La3NiInS7 (space group P63) | r2SCAN | largest spin moment within a sphere: 1.41 μB | mean spin splitting in the top 1 eV of filled states: 0.015 eV | mean spin splitting in the bottom 1 eV of empty states: 0.006 eV | best other order less best altermagnet: 0.0 meV per magnetic atom
CoMnGaO4 (space group #91) | r²SCAN+U | largest spin moment within a sphere: 3.98 μB | best other order less best altermagnet: -9.6 meV per magnetic atom
C4H12Co2N2O8P2 (space group P-1) | r²SCAN+U+rVV10 | largest spin moment within a sphere: 2.50 μB
RuPd7 (space group #225) | r2SCAN | largest spin moment within a sphere: 2.19 μB
MnRhCuZn (space group I-4m2) | r2SCAN | largest spin moment within a sphere: 3.83 μB
Ce2PtIn8 (space group #123) | r2SCAN | largest spin moment within a sphere: 0.98 μB
Ba4Bi3MnO12 (space group #229) | r2SCAN | largest spin moment within a sphere: 3.01 μB
FrNiCl3 (space group #194) | r²SCAN+U+rVV10 | largest spin moment within a sphere: 1.67 μB | best other order less best altermagnet: -0.2 meV per magnetic atom